{"compound": "ZrTiCo2Sb2", "space_group": "No. 6", "method": "r2SCAN shifted to the HSE06 gap", "refractive index at long wavelengths": 4.14, "electronic permittivity": 17.1, "refractive index at 589 nm": 6.23, "birefringence at long wavelengths": 0.010, "birefringence at 589 nm": 0.117, "onset of direct absorption at 1 per μm [eV]": 2.01}
{"compound": "CaReO3", "space_group": "Imm2", "method": "r2SCAN shifted to the HSE06 gap", "refractive index at long wavelengths": 2.23, "electronic permittivity": 4.99, "refractive index at 589 nm": 2.44, "birefringence at long wavelengths": 0.539, "birefringence at 589 nm": 0.889, "onset of direct absorption at 1 per μm [eV]": 2.33}
{"compound": "C10H11N3O2S", "space_group": "Cc", "method": "r2SCAN+rVV10 shifted to the HSE06 gap", "refractive index at long wavelengths": 1.77, "electronic permittivity": 3.14, "refractive index at 589 nm": 1.82, "birefringence at long wavelengths": 0.299, "birefringence at 589 nm": 0.344, "Abbe number": 22}
{"compound": "SrMgP3O2N5", "space_group": "No. 14", "method": "r2SCAN shifted to the HSE06 gap", "refractive index at long wavelengths": 1.87, "electronic permittivity": 3.49, "refractive index at 589 nm": 1.89, "birefringence at long wavelengths": 0.025, "birefringence at 589 nm": 0.028, "Abbe number": 53}
{"compound": "ZnH2Se2O8", "space_group": "No. 14", "method": "r2SCAN shifted to the HSE06 gap", "refractive index at long wavelengths": 1.70, "electronic permittivity": 2.91, "refractive index at 589 nm": 1.73, "birefringence at long wavelengths": 0.046, "birefringence at 589 nm": 0.048, "Abbe number": 49}
{"compound": "C14H16O3", "space_group": "P21/m", "method": "r2SCAN+rVV10 shifted to the HSE06 gap", "refractive index at long wavelengths": 1.83, "electronic permittivity": 3.35, "refractive index at 589 nm": 1.97, "birefringence at long wavelengths": 0.591, "birefringence at 589 nm": 0.871, "onset of direct absorption at 1 per μm [eV]": 3.11}
{"compound": "CaMg14NiO16", "space_group": "No. 47", "method": "r2SCAN+U shifted to the HSE06 gap", "refractive index at long wavelengths": 1.72, "electronic permittivity": 2.95, "refractive index at 589 nm": 1.73, "birefringence at long wavelengths": 0.015, "birefringence at 589 nm": 0.017, "Abbe number": 61}
{"compound": "Ca2In2O5", "space_group": "Pnma", "method": "r2SCAN shifted to the HSE06 gap", "refractive index at long wavelengths": 1.92, "electronic permittivity": 3.67, "refractive index at 589 nm": 1.97, "birefringence at long wavelengths": 0.022, "birefringence at 589 nm": 0.027, "onset of direct absorption at 1 per μm [eV]": 3.46}
{"compound": "vacancy-ordered double perovskite Cs2HfI6", "method": "r2SCAN+rVV10 shifted to the HSE06 gap", "refractive index at long wavelengths": 2.08, "electronic permittivity": 4.34, "refractive index at 589 nm": 2.21, "Abbe number": 9.7, "onset of direct absorption at 1 per μm [eV]": 3.20, "calculated onset above band gap [eV]": 0.17}
{"compound": "LiBeP", "space_group": "No. 129", "method": "r2SCAN shifted to the HSE06 gap", "refractive index at long wavelengths": 2.80, "electronic permittivity": 7.84, "refractive index at 589 nm": 3.01, "birefringence at long wavelengths": 0.124, "birefringence at 589 nm": 0.151, "onset of direct absorption at 1 per μm [eV]": 3.04}
{"compound": "BaYCl5", "space_group": "No. 15", "method": "r2SCAN+rVV10 shifted to the HSE06 gap", "refractive index at long wavelengths": 1.75, "electronic permittivity": 3.06, "refractive index at 589 nm": 1.78, "birefringence at long wavelengths": 0.046, "birefringence at 589 nm": 0.050, "Abbe number": 39}
{"compound": "CuInZrTe3", "space_group": "P21/m", "method": "r2SCAN shifted to the HSE06 gap + spin-orbit coupling", "refractive index at long wavelengths": 4.41, "electronic permittivity": 19.4, "refractive index at 589 nm": 4.21, "birefringence at long wavelengths": 0.897, "birefringence at 589 nm": 0.300, "onset of direct absorption at 1 per μm [eV]": 0.41}